Calculated properties

compound & symmetry & system & theory & remark & result \\
\hline
an extra Co atom in densified amorphous SiO2 & - & mean over cells' lowest sites & PBEsol on r2SCAN geometries & not checked against measurements; the glass is a bond-switching model; charge or spin leaves the guest in some cells; inside a band & ε(3+/2+) − E$_{v}$ -0.94 eV \\
zinc-blende AlP & F$\bar{4}$3m, No. 216 & Re$_{Al}$ & r2SCAN with HSE06 band edges & spin-orbit coupling matters here, and is left out; less sure for a partly filled d or f shell & ε(2+/+) − E$_{v}$ 0.49 eV; E$_{c}$ − ε(2+/+) 1.80 eV; ε(+/0) − E$_{v}$ 1.03 eV; E$_{c}$ − ε(+/0) 1.25 eV \\
zircon-type ZrSiO$_{4}$ & - & Au$_{Zr}$ & DD-RSH-CAM & spin-orbit coupling matters here, and is left out; less sure for a partly filled d or f shell & ε(2-/3-) − E$_{v}$ 5.36 eV; E$_{c}$ − ε(2-/3-) 2.64 eV \\
zinc-blende GaSb & F-43m & interstitial Ag & HSE06 + a hydrogenic model with r2SCAN's band mass & an unsure finite-size correction; a lower state may be missing; spin-orbit coupling matters here, and is left out; less sure for a partly filled d or f shell; this method missed its lab check & ε(+/0) − E$_{v}$ 0.88 eV; E$_{c}$ − ε(+/0) 0.00 eV \\
orthorhombic ordered Mg$_{0.5}$Zn$_{0.5}$O & Pmc2$_{1}$, No. 26 & Mo$_{Mg}$, atomically ordered alloy & G0W0@r2SCAN + r2SCAN relaxation energies & less sure for a partly filled d or f shell; an unsure finite-size correction; the host's gap may be too narrow; not converged with the cell's size; not checked against measurements & ε(4+/3+) − E$_{v}$ 0.92 eV \\
substitutional NH$_{3}$ on the S site in a freestanding 2H-WS$_{2}$ monolayer & - & - & HSE & such values missed their lab check & ε(2+/+) − E$_{v}$ -0.48 eV; E$_{c}$ − ε(2+/+) 2.84 eV; charge-state transition energy E(+2/+1) on the absolute vacuum scale -6.59 eV \\
m-ZrO$_{2}$ & - & Au$_{Zr}$, μ$_{tot}$(q = -2) = 1 μB, μ$_{tot}$(q = -3) = 0 μB, q = -3 in a metastable atomic configuration & r²SCAN & this method missed its lab check & ε(2-/3-) − E$_{v}$ 2.99 eV; E$_{c}$ − ε(2-/3-) 1.17 eV \\
tetragonal ordered AlSb$_{0.5}$As$_{0.5}$ & P$\bar{4}$m2, No. 115 & Ar$_{i}$, atomically ordered alloy & r2SCAN+rVV10 with HSE06 band edges & the carriers may be the host's own; a charge may not be stable; a lower state may be missing; spin-orbit coupling matters here, and is left out & ε(2+/0) − E$_{v}$ 0.07 eV; E$_{c}$ − ε(2+/0) 1.26 eV \\
orthorhombic GeAsSe & Pnna, No. 52 & Cl$_{i}$ & r2SCAN+rVV10 with HSE06 band edges & a lower state may be missing; a charge may not be stable & ε(+/0) − E$_{v}$ 1.28 eV; E$_{c}$ − ε(+/0) 0.99 eV; ε(0/-) − E$_{v}$ 1.32 eV; E$_{c}$ − ε(0/-) 0.94 eV \\
zinc-blende GaAs & F$\bar{4}$3m, No. 216 & Ga$_{As}$-H$_{i}$ complex, total magnetization (μB): 0 for q = +1, 1 for q = 0 & r²SCAN & the spin is unsure; this method missed its lab check & ε(+/0) − E$_{v}$ 0.01 eV; E$_{c}$ − ε(+/0) 0.95 eV \\
Ir interstitial in a-GeSe$_{2}$ & - & lowest-energy site per supercell, averaged over supercells & HSE06 on r2SCAN geometries & not checked against measurements; a learned potential made the glass; the guest binds to a flaw of the glass in some cells & ε(+/0) − E$_{v}$ 0.90 eV; ε(0/-) − E$_{v}$ 0.93 eV \\
zinc-blende CdTe & F-43m & Ge on Te's site & HSE & spin-orbit coupling matters here, and is left out & ε(2+/0) − E$_{v}$ 0.44 eV; E$_{c}$ − ε(2+/0) 1.13 eV; ε(0/-) − E$_{v}$ 0.74 eV; E$_{c}$ − ε(0/-) 0.84 eV \\
wurtzite AlN & - & Zn$_{Al}$-V$_{Al}$ complex, total magnetization (μB): 3 for q = -1, 2 for q = -2 & HISS & the spin is unsure; the pair isn't bound at some charges; this method missed its lab check & ε(-/2-) − E$_{v}$ 2.76 eV; E$_{c}$ − ε(-/2-) 3.86 eV \\
β-Ga2O3 & C2/m & C on O's site next to interstitial H, on the O site with 3 Ga neighbours at a mean 1.91 Å, net spin 0 μB at charge +1 and 1 μB at charge 0, in a metastable form at charge +1 & DD-r2SCAN & one charge is never the lowest (negative U) & ε(+/0) − E$_{v}$ 3.22 eV; E$_{c}$ − ε(+/0) 2.32 eV \\
monoclinic Al$_{7}$BN$_{8}$ & Cm, No. 8 & Fe$_{i}$, atomically ordered alloy & HSE & a lower state may be missing; less sure for a partly filled d or f shell; a charge may not be stable; the host's gap may be too narrow; this method missed its lab check & ε(0/-) − E$_{v}$ 4.14 eV; E$_{c}$ − ε(0/-) 0.91 eV; ε(-/2-) − E$_{v}$ 4.31 eV; E$_{c}$ − ε(-/2-) 0.73 eV \\
zinc-blende ZnS & - & As$_{i}$ & r2SCAN with HSE06 band edges & a lower state may be missing; an unsure finite-size correction; may be too deep; a charge may not be stable; the host's gap may be too narrow; the guest may have taken a host atom's site & ε(3+/2+) − E$_{v}$ 0.60 eV; E$_{c}$ − ε(3+/2+) 2.78 eV \\
A-La$_{2}$O$_{3}$ & - & Ga$_{La}$ & DD-RSH-CAM & r2SCAN misplaces the host's 4f levels; the host's gap may be too wide & ε(0/2-) − E$_{v}$ 4.83 eV; E$_{c}$ − ε(0/2-) 1.40 eV \\
paraguanajuatite (Bi$_{2}$Se$_{3}$) & - & I$_{Se}$, Wyckoff position 6c, coordinated by 3 Bi at an average distance of 2.85 Å & r2SCAN+rVV10 with HSE06 band edges + a hydrogenic model with r2SCAN's band mass & spin-orbit coupling matters here, and is left out; this method missed its lab check & ε(+/0) − E$_{v}$ 0.81 eV; E$_{c}$ − ε(+/0) 0.00 eV \\
InGaZnO4 & P2/m & F on O's site next to W on In's site, with its cations ordered, on the In site with 6 O neighbours at a mean 2.19 Å and the O site with 1 Ga + 3 In neighbours at a mean 2.15 Å, net spin 1 μB at charge +3 and 2 μB at charge +2 & r²SCAN & the pair isn't bound at some charges; this method missed its lab check & ε(3+/2+) − E$_{v}$ 1.56 eV; E$_{c}$ − ε(3+/2+) 0.23 eV \\
rutile GeO$_{2}$ & - & Bi$_{Ge}$ & G0W0@r2SCAN + r2SCAN relaxation energies & spin-orbit coupling matters here, and is left out; the host's gap may be too narrow; not converged with the cell's size; not checked against measurements & ε(+/0) − E$_{v}$ 3.03 eV; ε(0/-) − E$_{v}$ 3.28 eV \\
alpha-quartz SiO$_{2}$ & P3$_{2}$21, No. 154 & S$_{O}$-F$_{i}$ complex, ground-state configuration in each charge state & HSE & not checked against measurements & ε(0/-) − E$_{v}$ 3.70 eV; d(E$_{T}$ − E$_{V}$)/dp, 0/-1 level 11 meV/GPa; d(E$_{C}$ − E$_{T}$)/dp, 0/-1 level 94 meV/GPa \\
P on Cl's site in free-standing monolayer BiOCl & - & - & rev-vdW-DF2 & one charge is never the lowest in HSE06 (negative U); such values missed their lab check & ε(-/2-) − E$_{v}$ 1.96 eV; E$_{c}$ − ε(-/2-) 0.79 eV; charge-state transition energy E(-1/-2) on the absolute vacuum scale -5.70 eV \\
zircon-type HfSiO$_{4}$ & - & Ar$_{i}$ & r2SCAN with HSE06 band edges & the carriers may be the host's own; a lower state may be missing; the host's gap may be too narrow; the carriers probably lie mostly on the host's atoms & ε(0/2-) − E$_{v}$ 5.87 eV; E$_{c}$ − ε(0/2-) 1.38 eV \\
single nitrogen atom adsorbed on a suspended WSi$_{2}$N$_{4}$ monolayer & - & - & r2SCAN+rVV10 & an unsure charge correction; such values missed their lab check & ε(-/2-) − E$_{v}$ 2.46 eV; E$_{c}$ − ε(-/2-) -0.22 eV; charge-state transition energy E(-1/-2) on the absolute vacuum scale -2.75 eV \\
HfZrO4 & Pc & W on Hf's site next to interstitial H, net spin 1 μB at charge 0 and 2 μB at charge -1, in a metastable form at charge -1 & DD-r2SCAN & - & ε(0/-) − E$_{v}$ 4.59 eV; E$_{c}$ − ε(0/-) 1.74 eV \\
monoclinic HfO$_{2}$ & - & Nb$_{Hf}$-S$_{O}$ complex, ground-state configuration in each charge state & DD-r2SCAN & not checked against measurements & ε(0/-) − E$_{v}$ 4.67 eV; d(E$_{T}$ − E$_{V}$)/dp, 0/-1 level 20 meV/GPa; d(E$_{C}$ − E$_{T}$)/dp, 0/-1 level -12 meV/GPa \\
sphalerite ZnSe & - & Ir$_{Zn}$ & r2SCAN with HSE06 band edges & spin-orbit coupling matters here, and is left out; less sure for a partly filled d or f shell; the host's gap may be too narrow & ε(2+/+) − E$_{v}$ 0.33 eV; E$_{c}$ − ε(2+/+) 2.09 eV; ε(+/0) − E$_{v}$ 0.80 eV; E$_{c}$ − ε(+/0) 1.62 eV; ε(0/-) − E$_{v}$ 2.09 eV; E$_{c}$ − ε(0/-) 0.33 eV \\
zinc-blende AlAs & F-43m & O on As's site next to a vacancy of Al, in its lowest form at each charge & HSE & not checked against measurements & ε(-/2-) − E$_{v}$ 1.06 eV; d(E$_{T}$ − E$_{V}$)/dp, -1/-2 level -8 meV/GPa; d(E$_{C}$ − E$_{T}$)/dp, -1/-2 level -13 meV/GPa \\
Ir interstitial in a-CaMgSi$_{2}$O$_{6}$ & - & lowest-energy site per supercell, averaged over supercells & PBEsol on r2SCAN geometries & not checked against measurements; a learned potential made the glass & ε(3+/+) − E$_{v}$ 1.59 eV; ε(+/0) − E$_{v}$ 2.29 eV; ε(0/-) − E$_{v}$ 2.34 eV \\
wurtzite ZnO & P63mc & Pb on Zn's site, net spin 1 μB at charge +1 and 0 μB at charge 0 & HISS & this method missed its lab check & ε(+/0) − E$_{v}$ 1.96 eV; E$_{c}$ − ε(+/0) 1.50 eV \\
cubic Dy$_{2}$O$_{3}$ & Ia$\bar{3}$, No. 206 & Li$_{Dy}$, Wyckoff 8a site, 6-fold coordinated by O, mean neighbour distance 2.28 Å & DD-RSH-CAM & the carriers may be the host's own; a charge may not be stable; the host's gap may be too wide; 4f levels left out & ε(3+/2+) − E$_{v}$ 0.82 eV; E$_{c}$ − ε(3+/2+) 5.91 eV \\
monoclinic BiSbTe$_{3}$ & P2/m, No. 10 & F$_{i}$, atomically ordered alloy & r2SCAN+rVV10 with HSE06 band edges & an unsure finite-size correction; a lower state may be missing; spin-orbit coupling matters here, and is left out; a charge may not be stable; this method missed its lab check & ε(+/-) − E$_{v}$ 0.01 eV; E$_{c}$ − ε(+/-) 0.59 eV \\